r²SCAN+D3(BJ) predicts that monoclinic In₃GaTe₂S₂ (Cm) has a hole mass (harmonic mean over directions) of 0.397 m_e and a highest zone-centre vibration of the computed cell of 297.5 cm⁻¹.
LDA predicts that orthorhombic Ca₄MgS₅ (Immm) has a hole mass (harmonic mean over directions) of 0.466 m_e.
SCAN+rVV10 predicts that monoclinic Ba₂ZnO₂Cl₂ (C2/m) (remark: doubtful) has a hole mass (harmonic mean over directions) of 3.119 m_e.
PBEsol gives trigonal TlCdInBr₆ (P312) a hole mass (harmonic mean over directions) of 0.706 m_e, a shear modulus (Hill average) of 6.37 GPa, a Young's modulus (Hill average) of 17.08 GPa, an elastic constant C11 of 35.83 GPa, an elastic constant C12 of 19.92 GPa and an elastic constant C13 of 13.30 GPa.
PBEsol predicts that monoclinic SrNb₂Se₆ (C2/m) has a hole mass (harmonic mean over directions) of 0.289 m_e, a shear modulus (Hill average) of 11.01 GPa, a Young's modulus (Hill average) of 29.57 GPa, a Poisson's ratio (Hill average) of 0.343 and a longitudinal speed of sound in a polycrystal of 3.082 km/s.
HSE06 predicts that Cu2ZnGeTe2Se2 (P1) has a hole mass (harmonic mean over directions) of 0.219 m_e and an energy of mixing from Cu2ZnGeTe4 and Cu2ZnGeSe4 in the I-4 structure of 12.30 meV/atom.
PBEsol predicts that triclinic Ba₄Ge₂SeS₇ (P1) (remark: doubtful) has a hole mass (harmonic mean over directions) of 0.485 m_e.
r²SCAN+SOC gives tetragonal YGa₂AlAs₄ (I4̄2m) (remark: doubtful) a hole mass (harmonic mean over directions) of 0.541 m_e.
LDA gives tetragonal LiBaSeH (P4/nmm) a hole mass (harmonic mean over directions) of 0.451 m_e.
LAK predicts that Ag3C3N3TeS2 (Cm) has a hole mass (harmonic mean over directions) of 0.695 m_e.
r2SCAN gives monoclinic Ag₂Al₂Se₃S (C2) (remark: doubtful) a hole mass (harmonic mean over directions) of 0.590 m_e.
PBEsol predicts that rhombohedral InGa₄Al₃N₈ (R3m) has a hole mass (harmonic mean over directions) of 0.621 m_e, a shear modulus (Hill average) of 97.64 GPa, a Young's modulus (Hill average) of 248.7 GPa, an elastic constant C11 of 341.7 GPa and an elastic constant C12 of 113.3 GPa.
r2SCAN gives rhombohedral Cd₃HgS₂Se₂ (R3m) a hole mass (harmonic mean over directions) of 0.192 m_e.
PBEsol predicts that monoclinic Cs₅RbAu₄I₂ (C2/m) (remark: doubtful) has a hole mass (harmonic mean over directions) of 1.043 m_e.
rev-vdW-DF2 predicts that AsSeCl (P3m1) has a hole mass (harmonic mean over directions) of 0.784 m_e, a shear modulus (Hill average) of 18.39 GPa, a Young's modulus (Hill average) of 45.97 GPa, an elastic constant C11 of 85.77 GPa and an elastic constant C12 of 23.30 GPa.
r²SCAN+SOC predicts that orthorhombic MgCdZn₄Se₂Te₄ (C222) has a hole mass (harmonic mean over directions) of 0.250 m_e.
SG4 predicts that monoclinic CaYCuS₃ (C2/m) has a hole mass (harmonic mean over directions) of 0.487 m_e.
WC predicts that Rb2As2Cl3F5 (P1) (remark: doubtful) has a hole mass (harmonic mean over directions) of 6.041 m_e.
PBEsol predicts that tetragonal AgMg₂AlS₄ (I4̄2m) has a hole mass (harmonic mean over directions) of 1.796 m_e, a shear modulus (Hill average) of 19.46 GPa, a Young's modulus (Hill average) of 53.05 GPa, an elastic constant C11 of 81.36 GPa and an elastic constant C12 of 58.06 GPa.
vdW-DF3-opt1 predicts that triclinic GaPSSe₃ (P1) has a hole mass (harmonic mean over directions) of 0.566 m_e.
HLE16 predicts that orthorhombic MgCd₃S₂Te₂ (Amm2) (remark: doubtful) has a hole mass (harmonic mean over directions) of 0.514 m_e.
r2SCAN gives rhombohedral MgIn₄As₄Se (R3m) (remark: doubtful: the gap is so narrow that the bands may be inverted) a hole mass (harmonic mean over directions) of 0.089 m_e.
EV93 predicts that cubic Sr₂H₃F (Pn3̄m) has a hole mass (harmonic mean over directions) of 0.554 m_e.
r2SCAN predicts that tetragonal KZn₂AlS₄ (I4̄2m) (remark: doubtful) has a hole mass (harmonic mean over directions) of 1.873 m_e.
HISS predicts that monoclinic Au₂Al₂SeS₃ (C2) (remark: doubtful) has a hole mass (harmonic mean over directions) of 1.362 m_e.
r²SCAN+D3(BJ) predicts that NaSnAs (P63mc) has a hole mass (harmonic mean over directions) of 0.331 m_e.
r²SCAN+rVV10 predicts that rhombohedral Pb₃Cl₃I₂Br (R3) has a hole mass (harmonic mean over directions) of 0.961 m_e, a highest zone-centre vibration of the computed cell of 157.6 cm⁻¹ and an energy of mixing from PbClI and PbClBr in the P3m1 structure of 2.151 meV/atom.
r²SCAN+D4 predicts that tetragonal KCuGaBO₄ (I4̄) (remark: doubtful) has a hole mass (harmonic mean over directions) of 8.332 m_e.
TASK predicts that tetragonal Cs₂Mg₂PSb (P4mm) has a hole mass (harmonic mean over directions) of 0.768 m_e.
AM05+U gives tetragonal BeZn₃S₄ (I4̄2m) a hole mass (harmonic mean over directions) of 0.444 m_e.
PBEsol gives Ca2SnGeS4 (P2/m) a hole mass (harmonic mean over directions) of 0.344 m_e, a shear modulus (Hill average) of 37.34 GPa, a Young's modulus (Hill average) of 93.64 GPa, a Poisson's ratio (Hill average) of 0.254 and a longitudinal speed of sound in a polycrystal of 5.519 km/s.
PBEsol gives tetragonal NaRb₂TeF (P4/mmm) a hole mass (harmonic mean over directions) of 0.510 m_e, a shear modulus (Hill average) of 12.28 GPa, a Young's modulus (Hill average) of 31.18 GPa, an elastic constant C11 of 49.55 GPa and an elastic constant C12 of 3.84 GPa.